DFT results

Calculations on a (11-20)-oriented surface of InGaZnO4 (IGZO) (space group No. 160) (film thickness 4.9 Å) with DFT-LDA yield an E_vac − E_CBM of 4.91 eV.
With DFT (PBE), we obtain for a substitutional Pb impurity at the Ga site in InGaP2 (space group No. 31) (1-in-8 doping, with -2.25% equibiaxial strain parallel to (001)) a unit cell dimension a of 3.953 Å, a unit cell dimension b of 7.944 Å, a c lattice constant of 5.968 Å, an average nearest-neighbor distance at the 4-coordinate dopant site of 2.682 Å and a volumetric strain based on volume per atom of 2.058 %.
With vdW-DF-cx, we obtain for WMoIrCoCu4 (space group Amm2) (remark: doubtful: it includes the strain energy of another functional's geometry) an E_form of 0.19 eV per atom.
With HSE06@PBE, we obtain for a (110)-oriented surface of CaSeO3 (calcium selenite) (space group No. 62) (film thickness 7.8 Å) an E_vac − E_CBM of 1.50 eV.
With DFT (PBE), we obtain for antifluorite diiridium phosphide an E_form of -0.40 eV per atom.
With DFT (PBE), we obtain for a (100)-oriented surface of PdNiGeSi (space group No. 31) (film thickness 6.9 Å) a work function φ of 4.55 eV.
Calculations on a substitutional Si impurity at the P site in wurtzite boron phosphide (1 in every 18 substituted) with DFT (PBE) (remark: doubtful: it includes the strain energy of another functional's geometry) yield an energy of substitution of 1.60 eV.
With r2SCAN meta-GGA, we obtain for WTi3Si3Ge (space group Pm) a unit cell dimension a of 4.893 Å, a unit cell dimension b of 3.018 Å and a c lattice constant of 8.146 Å.
Calculations on a neutral missing Nb atom in NbWSe4 (space group No. 187) (calculated in a cell of 24 atoms) with GFN1-xTB (tight binding) yield a density of states within about 0.4 eV of the Fermi energy of 0.576 states/eV per atom.
Calculations on a (110)-oriented surface of monteponite (cadmium oxide) (film thickness 5.0 Å) with BLYP yield a work function φ of 4.76 eV.
Calculations on Bi substituting for Ti in Sn2TiO4 (space group P42/mbc) (1 in 4) with DFT (PBEsol) (remark: doubtful) yield a net spin magnetic moment per cell of 0.345 Bohr magnetons and a max. atomic spin moment ms of 0.039 Bohr magnetons.
With MACE-MPA-0 (machine-learned potential), we obtain for a neutral Se antisite on the S site in SnGe2SSe2 (space group No. 156) (24-atom supercell, elemental reference states) an energy of formation of -0.05 eV.
With MEAM (force field), we obtain for a (110)-oriented surface of Ni (nickel) (space group No. 225) (film thickness 3.7 Å) an E_surf of 1.96 J/m^2. As measured, Ni (fcc, Fm-3m) has a mean surface energy of 2.27 J/m² (value for 0 K).
With PET-OMat-S+D3(BJ) (machine-learned potential), we obtain for Cd4STe2Se (space group Pmm2) a GH of 13.21 GPa, a Young's modulus E in the Hill approximation of 36.18 GPa, a Γ-point frequency of the computational cell's topmost phonon branch of 254.0 1/cm, a mixing enthalpy with respect to Pmm2 Cd4SSe3 and Pmm2 Cd4STe3 of 9.525 meV/atom, a Poisson's ratio νH in the Hill approximation of 0.369 and a longitudinal wave speed cL in a polycrystal of 3.395 km/s.
With DFT (PBEsol), we obtain for RbAuBr3 (space group No. 12) (remark: doubtful) a mean shortest distance from Br to any other atom of 2.464 Å.
With DFT (PBEsol), we obtain for Hf2MoWO10 (space group No. 8) an E_form of -2.65 eV per atom.
With PET-MAD-S 1.6+D3(BJ) (machine-learned potential), we obtain for a (11-20)-oriented surface of CdZnO2 (space group No. 156) (film thickness 5.2 Å) an E_surf of 1.09 J/m^2.
With rev-vdW-DF2, we obtain for a (11-20)-oriented surface of PtCoSi4 (space group No. 166) (film thickness 7.7 Å) a density of states within about 0.2 eV of the Fermi energy of 0.416 states/eV per atom.
Calculations on CuPt-ordered InAlP2 with optB88-vdW yield a calculated smallest direct gap of 1.337 eV. In the lab, Al0.5In0.5P (alloy, F-43m) shows a smallest direct gap of 2.61 eV (film, 6e+17 carriers per cm³, p-type cladding layer in laser structure, photoreflectance).
Calculations on Y2NiPtSb2 (space group No. 115) with r²SCAN+rVV10 yield a Debye temperature derived from elastic moduli of 308.6 K.
Calculations on a (11-20)-oriented surface of Na3I2Br (space group No. 187) (film thickness 6.5 Å) with DFT (PBEsol) yield an ionization potential of 5.91 eV.
Calculations on YScTa2O8 (space group No. 3) with PBE0 yield a calculated width of the largest electronic gap close to EF of 6.580 eV and a calculated HOMO-LUMO energy gap ΔEHL of 6.580 eV.
Calculations on a (110)-oriented surface of osbornite (titanium nitride) (film thickness 4.5 Å) with DFT (PBEsol) yield a work function φ of 3.36 eV. Experimentally, TiN (Fm-3m) has a work function of 4.7 eV.
Calculations on tetragonal PTO (space group No. 99) with revTPSS yield a calculated width of the largest electronic gap close to EF of 1.723 eV and a calculated HOMO-LUMO energy gap ΔEHL of 1.723 eV.
With DFT (PBE), we obtain for a (101)-oriented surface of ThCr2Si2-type BaRu2As2 (film thickness 7.9 Å) a ⟨dNN⟩ of 2.621 Å, a slab thickness d between the centres of the outermost atoms of 6.751 Å and a shortest interatomic distance of 2.395 Å.
With DFT (PBE), we obtain for a (111)-oriented surface of L12 PtCu3 (film thickness 6.5 Å) a work function φ of 5.11 eV.
Calculations on a substitutional B impurity at the C site (site 1 of 4) in GeSi3C4 (space group No. 156) (1 in every 16 substituted) with DFT (PBEsol) yield a unit cell dimension a of 3.131 Å, a c lattice constant of 10.31 Å, an average nearest-neighbor distance at the 4-coordinate dopant site of 1.958 Å and a volumetric strain based on volume per atom of 1.363 %.
Calculations on TiNb2TaC4 (space group No. 10) with r2SCAN meta-GGA yield a density of states within about 0.4 eV of the Fermi energy of 0.321 states/eV per atom.
With DFT-LDA, we obtain for a two-dimensional (2D) nanosheet of WSSe (space group No. 160) (1L) a cleavage energy of 0.22 J/m^2.
Calculations on a (001)-oriented surface of NbPS (space group No. 71) (film thickness 12.0 Å) with DFT-LDA yield a density of states within about 0.2 eV of the Fermi energy of 0.321 states/eV per atom.
Calculations on the (100) surface of GeSi5 (space group Imm2) (7.8 Å film, hydrogen-capped) with DFT-LDA yield an ionization potential of 4.82 eV.
With RPBE+D3, we obtain for Na3N (sodium nitride) (space group No. 191) (remark: doubtful) a density of states within about 0.2 eV of the Fermi energy of 0.106 states/eV per atom.